r2SCAN gives Fe$_{6}$CoAu$_{2}$ (I4/mmm, tetragonal) a maximum local magnetic moment of 3.08 Bohr magnetons, a J$_{s}$ of 1.86 T, an unsigned degree of spin polarisation at E$_{F}$ of 46 % and an energy gain of the FM state over the most stable alternative spin configuration of 5 meV per magnetic atom.
RPBE gives a (110) slab of CoIrZnAl (F-43m, cubic) an E$_{ad}$ of H using RPBE of -0.53 eV, an E$_{ads}$ of OH (RPBE) of -0.55 eV and a RPBE-calculated ΔE$_{ads}$(H) − ΔE$_{ads}$(OH) of 0.02 eV.
r2SCAN+rVV10 gives AuGaTe2 (P-4m2) a magnetization M of 0.00 μB/atom.
r2SCAN+U predicts that Ge$_{3}$Mo$_{2}$O$_{9}$ (P-1, triclinic) has a magnetization M of 0.00 μB/atom.
When CaF2 (Pnma) is measured, the bulk modulus is 74.5 GPa (PbCl2 type). r2SCAN gives CaF2 (Pnma) an incompressibility of 85 GPa.
r2SCAN+D4 predicts that AgCuSb$_{2}$S$_{4}$ (Pmc2$_{1}$, orthorhombic) has a volume of 21.8 Å^3/atom.
rev-vdW-DF2 gives CsZr$_{3}$Te$_{2}$ (Cmcm, orthorhombic) a volumetric mass density of 6.41 g cm⁻³, a formation energy with respect to competing phases of 41 meV atom⁻¹ and a DOS at E$_{F}$ of 0.60 per eV per atom.
the study of a defect (r2SCAN, against HSE06's band edges) predicts that hydrogen at an interstitial site in Cs$_{3}$AsO (Cm, monoclinic) has a defect formation enthalpy at mid-gap E$_{F}$ under the growth conditions most favourable to the defect of 0.52 eV.